DFT results

| Crystal | Space group | System | Method | Remark | Result |
|---|---|---|---|---|---|
| NbCd3 | Pm-3m, no. 221 | - | optPBE-vdW | without LO-TO splitting | highest-frequency Γ mode without LO–TO splitting 175 cm⁻¹ |
| CdHg3Se2STe | Cm, no. 8 | - | HSE | - | calculated energy gap 0.3 eV |
| CuNbF6 | Fm-3m | - | GGA-PBEsol | without LO-TO splitting | highest-frequency Γ mode without LO–TO splitting 632 cm⁻¹ |
| BeZn2S3 | Imm2, no. 44 | at 3 GPa | HSE | - | calculated energy gap 4.1 eV |
| Mg3SnTe4 | I-42m | - | GGA-PBEsol | doubtful | electron band mass 0.53 m₀ |
| B7N4Sb3 | I-4m2 | - | optB88-vdW | - | N(E) within ~0.4 eV of EF 0.199 states/eV per atom |
| HfTa3Ga2N2 | P3m1, no. 156 | - | r2SCAN+rVV10 | - | N(E) within ~0.2 eV of EF 0.346 states/eV per atom |
| WRuNi2 | I-4m2, no. 119 | - | r²SCAN | - | N(E) within ~0.2 eV of EF 0.791 states/eV per atom; mean carrier speed at the Fermi energy 3.030 10⁵ m/s |
| Mo2Al | I4/mmm, no. 139 | - | r²SCAN | - | N(E) within ~0.2 eV of EF 0.770 states/eV per atom; mean carrier speed at the Fermi energy 3.565 10⁵ m/s; direction-averaged ωp 4.901 eV; basal-plane Drude plasma energy ħω_p 4.632 eV; unscreened plasma frequency along c 5.398 eV; ρ × λ (directional average) 9.259 10⁻¹⁶ Ω m² |
| FeNi2S4 | C2/m, no. 12 | - | GGA-PBEsol | doubtful: it relaxed to a cell whose proportions differ from the given one's by over 8% | magnetic moment 0.1 μB/atom |
| In3Ga2Al2P7 | R3m, no. 160 | - | PET-OMat-S+D3(BJ) (machine-learned potential) | - | volume per atom 22 Å3/atom |
| SrYScTe4 | P2/m | +0.8% biaxial strain in the (001) plane | AM05 | - | calculated direct band gap 0.572 eV |